## hexagonal MoS2(0001)/orthorhombic CaB2O4(001) junction
r2SCAN+rVV10 results
separation work: 0.287 J/m^2
d_min (film–substrate): 2.97 angstrom
dipole-induced potential shift at the interface: -0.102 eV

## tetragonal CuInSe2(101)/hexagonal InGaO3(0001) junction
r2SCAN+rVV10 results
separation work: 0.809 J/m^2
d_min (film–substrate): 2.02 angstrom
dipole-induced potential shift at the interface: 0.337 eV

## Amm2 BaTiO3(100) on Pm-3m SrTiO3(110), fit 4
r2SCAN+rVV10 results
separation work: 1.42 J/m^2
d_min (film–substrate): 1.95 angstrom
dipole-induced potential shift at the interface: 0.484 eV

## Fm-3m CaO(100) on P63/mmc BaNiO3(11-20)
r2SCAN+rVV10 results
separation work: 0.827 J/m^2
d_min (film–substrate): 2.29 angstrom
dipole-induced potential shift at the interface: -0.429 eV

## cubic Na(110)/orthorhombic CdUO4(010) junction
r2SCAN+rVV10 results
remark: this method failed a lab check: work of separation
separation work: 1.31 J/m^2

## monoclinic TiS3(001)/cubic Sc2O3(110) junction
r2SCAN+rVV10 results
separation work: 0.533 J/m^2
d_min (film–substrate): 2.80 angstrom
dipole-induced potential shift at the interface: -0.121 eV

## orthorhombic AlGaN2(010) [wurtzite (10-10)]/monoclinic BiVO4(110) junction
r2SCAN+rVV10 results
separation work: 1.05 J/m^2
d_min (film–substrate): 1.90 angstrom
dipole-induced potential shift at the interface: 0.455 eV

## Pnma Sb2S3(100) on F-43m GaAs(110)
r2SCAN+rVV10 results
separation work: 0.316 J/m^2
d_min (film–substrate): 2.50 angstrom
dipole-induced potential shift at the interface: -0.718 eV